Task: estimate the DFT-r2SCAN result for monoclinic CrGaMn4 (No. 12).
Answer: B0 86 GPa

Q: What does DFT-r2SCAN give for monoclinic Ba2BiO6Pd (No. 12)?
A: The shear elastic modulus is 29.8 GPa, the Young modulus is 81.2 GPa, the Poisson ratio (ν) is 0.36, the mass density is 7.05 g/cm3, the bulk modulus of elasticity is 90.9 GPa and the Ranganathan–Ostoja-Starzewski anisotropy index is 4.1.

Task: estimate the DFT-r2SCAN result for triclinic PtRh3W (No. 2).
Answer: plasma frequency 4.05 eV, RMS Fermi velocity 3.10 ×10⁵ m/s, ρ0 × λ 10.0 ×10⁻¹⁶ Ω m², lowest plasma frequency ωp 3.49 eV, ħω_p (max) 4.60 eV and ρλ along the most favorable axis 8.09 ×10⁻¹⁶ Ω m²

Task: estimate the DFT-r2SCAN result for monoclinic Ga2Hf2Ru3 (No. 12).
Answer: n(Ga 4p) per atom summed over filled states 2.2 and occupied Ga 4p band center relative to the Fermi level -3.52 eV

Q: What does DFT-r2SCAN give for orthorhombic Pd3SnY4 (No. 25)?
A: The elastic constant C44 is 32.3 GPa, the elastic constant C55 is 17.8 GPa and the elastic constant C66 is 41.4 GPa.

Q: What does DFT-r2SCAN give for Ta3GaN (Cmcm)?
A: The real part of the relative permittivity at 633 nm is 2.8 and the imaginary permittivity ε″ at 633 nm is 26.

Task: estimate the DFT-r2SCAN result for tetragonal In6Ni4Y (No. 121).
Answer: shear elastic modulus 56.4 GPa, Young modulus 142 GPa, Poisson ratio (ν) 0.26, mass density 8.04 g/cm3, bulk modulus of elasticity 98.4 GPa and Ranganathan–Ostoja-Starzewski anisotropy index 0.23

Task: estimate the r2SCAN+rVV10 result for TiSbSe4 (C2/m).
Answer: mean Ti Bader volume 9.8 Å³, mean Sb Bader volume 18.9 Å³ and mean Se Bader volume 30.0 Å³

Task: estimate the DFT-r2SCAN result for rhombohedral MgO6Sc2Sn (No. 146).
Answer: hydrostatic pressure coefficient of the energy gap 40.9 meV/GPa, calculated dE_g/d ln V -6.97 eV, calculated change in the smallest direct energy gap per unit volumetric strain -6.95 eV and bulk modulus of elasticity 171 GPa

Task: estimate the DFT-r2SCAN result for Mn2CoPd9 (P4/mmm).
Answer: calculated E_gap 0.00 eV

Task: estimate the DFT-r2SCAN result for tetragonal Co2Hf5Pt (No. 140).
Answer: maximum ρλ over the transport axes 24.9 ×10⁻¹⁶ Ω m²

Q: What does DFT-r2SCAN give for Cs4AmO4 (C2/m)?
A: The electron effective mass along the b axis is 1.6 mₑ and the me* (3° from [100]) is 26 mₑ.